DFT results

rutile TiO₂ with 2 Ti replaced by Al and 1 oxygen vacancy in a supercell of 8 formula units, most energetically favorable configuration examined, (110) film with +1% biaxial misfit strain, symmetry Cm by HSE06 on r2SCAN+rVV10 geometries (remark: not checked against measurements) -> theoretical VBM–CBM gap 3.8 eV
rutile TiO₂ with 2 Ti replaced by Al and 1 oxygen vacancy in a supercell of 16 formula units, lowest-energy configuration found, (101) film under +2% biaxial strain, space group P1 by DD-PBE0 on r2SCAN+rVV10 geometries (remark: not checked against measurements; the rutile cell can't hold a distortion that may lower it; for one orientation of the dopants) -> theoretical VBM–CBM gap 3.4 eV
AgNbO₃ (P2₁/c, no. 14) by DD-PBE0 on r2SCAN+rVV10 geometries -> theoretical VBM–CBM gap 2.9 eV [experiment: AgNbO3 (perovskite): band gap 2.8 eV]
polar orthorhombic (Pca21) ZrO₂ with Ce on 12.5% of the cation sites, (001) epitaxial film, -2% biaxial strain, alloy modeled by one Zr₂₈Ce₄O₆₄ SQS by DFT-PBEsol (remark: not checked against measurements) -> theoretical VBM–CBM gap (counting any defect levels) 2.1 eV
180° domain wall on (010) in polar orthorhombic (Pca21) HfO₂, tetragonal motif and polar-layer registry both preserved, strains ε_aa = 0% and ε_bb = -1.5% transverse to the polarization by HSE06 on r2SCAN+rVV10 geometries (remark: not checked against measurements) -> theoretical VBM–CBM gap (of a single domain, on the supercell's k-mesh) 6.1 eV, theoretical VBM–CBM gap (with the walls, on the supercell's k-mesh) 6.0 eV, E_VBM − E_VBM(single domain) 0.14 eV, conduction-band edge shift relative to a single domain 0.03 eV
o-Hf₀.₇₅Zr₀.₂₅O₂ (Pca2₁, polar) with 3.12% of O sites vacant and uncompensated, cell and ions relaxed to zero stress, single Hf₂₄Zr₈O₆₂ SQS cell by r2SCAN+rVV10 (remark: not checked against measurements) -> theoretical VBM–CBM gap (counting any defect levels) 1.6 eV
polar orthorhombic (Pca21) Hf₀.₅Zr₀.₅O₂ with Ti on 6.25% of the cation sites, (111) layer under equibiaxial strain of +1%, one Hf₁₅Zr₁₅Ti₂O₆₄ special quasi-random cell, domain-wall-free switching through Pbcm with oxygen displaced across the cation layers by HSE06 on r2SCAN+rVV10 geometries -> theoretical VBM–CBM gap (at the transition state) 4.7 eV
wz-AlN:Mg,Ge with 16.7% Mg and 16.7% Ge as percentages of all cation sites, cell and ions relaxed to zero stress, single Al₃₂Mg₈Ge₈N₄₈ SQS cell by DFT-PBEsol (remark: the same calculation in HSE06 missed its lab check) -> theoretical VBM–CBM gap (counting any defect levels) 2.1 eV
w-AlN:Sc with Sc at 33.3% of cation sites, filling adjacent (0001) cation layers successively, supercell of Al₃₂Sc₁₆N₄₈, σ_ij = 0 for all components by DFT-HSE06 (remark: this method missed its lab check) -> theoretical VBM–CBM gap (counting any defect levels) 4.4 eV
3-monolayer-thick WSe₂ film stacked as AbA BaB AbA, stacking order: bottom → top, anions: uppercase by DFT (LDA) (remark: not checked against measurements) -> theoretical VBM–CBM gap 1.1 eV
tetragonal (P42/nmc) HfO2 with N on 3.12% of the anion sites and F on 3.12% of the anion sites, supercell of Hf₃₂O₆₀N₂F₂, σ_ij = 0 for all components by DFT-r2SCAN (remark: not checked against measurements; the tetragonal cell is distorted, and is tetragonal only on average) -> theoretical VBM–CBM gap (counting any defect levels) 4.5 eV
perovskite-phase SrTiO₃ with Ca occupying 4 of the Sr sites in 8 formula units, one quasi-random cell, (001) film at -3% biaxial strain, space group P42mc by HSE06 on r2SCAN+rVV10 geometries (remark: not checked against measurements; for one orientation of the dopants) -> theoretical VBM–CBM gap 3.8 eV
polar orthorhombic (Pca21) HfO₂ with Si on 6.25% of the cation sites, +1% biaxially strained (001) film, disorder represented by a single Hf₃₀Si₂O₆₄ SQS, concerted polarization flip along the tetragonal pathway by HSE06 on r2SCAN+rVV10 geometries (remark: the polar phase is strongly distorted; the tetragonal structure is distorted) -> theoretical VBM–CBM gap (at the transition state) 6.1 eV
La/Nb co-substituted Pca2₁ ZrO₂ (La on 6.25% of cation sites, Nb on 6.25% of cation sites), (001) epitaxial film, -2% biaxial strain, alloy modeled by one Zr₂₈La₂Nb₂O₆₄ SQS by DFT-PBEsol (remark: not checked against measurements) -> theoretical VBM–CBM gap (counting any defect levels) 3.1 eV
180° domain wall on (010) in polar orthorhombic (Pca21) Hf₀.₅Zr₀.₅O₂, with the tetragonal pattern reversed and the polar layers in register, which is locally Pbca, cations ordered in planes that alternate along c, at +2% biaxial strain across the polar axis by r2SCAN+rVV10 (remark: not checked against measurements) -> theoretical VBM–CBM gap (of a single domain, on the supercell's k-mesh) 4.5 eV, theoretical VBM–CBM gap (with the walls, on the supercell's k-mesh) 4.4 eV, E_VBM − E_VBM(single domain) -0.01 eV, conduction-band edge shift relative to a single domain -0.09 eV
wz-ZnO:Li,In with 8.33% Li and 8.33% In as percentages of all cation sites, cell and ions relaxed to zero stress, single Zn₄₀Li₄In₄O₄₈ SQS cell by DFT-r2SCAN (remark: the same calculation in HSE06 missed its lab check) -> theoretical VBM–CBM gap (counting any defect levels) 0.9 eV
wurtzite Al0.67Sc0.33N with Ca on 4.17% of the cation sites and Ti on 4.17% of the cation sites, stress-free, one quasi-random Al28Sc16Ti2Ca2N48 cell by DFT-HSE06 (remark: this method missed its lab check) -> theoretical VBM–CBM gap (counting any defect levels) 3.8 eV
monoclinic (P21/c) Hf0.5Zr0.5O2 with Al on 12.5% of the cation sites and F on 6.25% of the anion sites, stress-free, one quasi-random Hf14Zr14Al4O60F4 cell by HSE06 on r2SCAN+rVV10 geometries (remark: not checked against measurements) -> theoretical VBM–CBM gap (counting any defect levels) 5.6 eV
polar orthorhombic (Pca21) Hf₀.₅Zr₀.₅O₂ with Mg on 3.12% of the cation sites and compensating vacancies on 1.56% of the O sites, (111) epitaxial film, 0% biaxial strain, alloy modeled by one Zr₁₆Hf₁₅MgO₆₃ SQS by r2SCAN+rVV10 (remark: not checked against measurements) -> theoretical VBM–CBM gap (counting any defect levels) 4.1 eV
polar orthorhombic (Pca21) Hf₀.₅Zr₀.₅O₂ with Fe on 6.25% of the cation sites and compensating vacancies on 1.56% of the O sites, cell and ions relaxed to zero stress, single Hf₁₅Zr₁₅Fe₂O₆₃ SQS cell by HSE06 on r2SCAN+rVV10 geometries (remark: not checked against measurements) -> theoretical VBM–CBM gap (counting any defect levels) 3.7 eV
Sr₄Ti₃O₁₀:Sn (Ruddlesden-Popper structure, 1 Sn in place of Ti per 2 f.u.), relaxed to zero stress, C2/m symmetry by DD-PBE0 on r2SCAN+rVV10 geometries (remark: not checked against measurements) -> theoretical VBM–CBM gap 3.7 eV
I₅Ta (Pnma, no. 62) by r2SCAN+rVV10//rev-vdW-DF2 (remark: on a k-mesh that can miss the band edges) -> theoretical VBM–CBM gap 1.2 eV
polar orthorhombic (Pca21) Hf0.5Zr0.5O2 with Sc on 6.25% of the cation sites and compensating vacancies on 1.56% of the O sites, clamped to the polar phase's (001) plane at -2% biaxial strain, in its own lowest orientation, one quasi-random Hf15Zr15Sc2O63 cell by r2SCAN+rVV10 (remark: not checked against measurements) -> theoretical VBM–CBM gap (counting any defect levels) 3.9 eV
Hf,C-codoped wurtzite Al₀.₇₅Sc₀.₂₅N with 8.33% of the cation sites occupied by Hf and 8.33% of the anion sites by C, cell and ions relaxed to zero stress, single Al₃₂Sc₁₂Hf₄C₄N₄₄ SQS cell by DFT-r2SCAN (remark: the same calculation in HSE06 missed its lab check) -> theoretical VBM–CBM gap (counting any defect levels) 2.8 eV